1. Mg2Pd3Sn2 in R3m: r2SCAN meta-GGA real part of the dielectric function at 633 nm -10, ε_2 at 633 nm 6.0
2. ScAu3Al in C2/m: r2SCAN meta-GGA lightness (L*) 80, CIE a* 0.00, b* value 3, CIE 1976 a,b chroma 3
3. monoclinic UCl3·6H2O in P2/c, No. 13: r2SCAN+rVV10 average atomic basin volume of uranium from Bader analysis 19.3 Å³, average atomic basin volume of oxygen from Bader analysis 17.8 Å³, average atomic basin volume of hydrogen from Bader analysis 2.1 Å³, average atomic basin volume of chlorine from Bader analysis 33.0 Å³
4. SrBePaN3 in P21/m: r2SCAN meta-GGA average QTAIM charge of Sr 1.51 e, average QTAIM charge of Be 1.70 e, average QTAIM charge of Pa 2.53 e, average QTAIM charge of N -1.91 e
5. Sr4FeSnO8 in P4/mmm: r2SCAN+U real part of the dielectric function at 633 nm 4.5, ε_2 at 633 nm 0.86
6. Ta2Te3S in P-6m2: r2SCAN+rVV10 calculated band gap 0.00 eV
7. cubic Rh2TiAl in Fm-3m, No. 225: r2SCAN meta-GGA unscreened intraband plasma energy 3.56 eV, lowest bulk plasmon energy 17.06 eV, solar absorptance at zero transmittance 52 %, VLT (10 nm film) 28 %, average interband contribution to Im(ε) in the 800–2500 nm range 23
8. monoclinic Nb2PdPt6 in C2/m, No. 12: r2SCAN meta-GGA real part of the dielectric function at 633 nm 1.1, ε_2 at 633 nm 31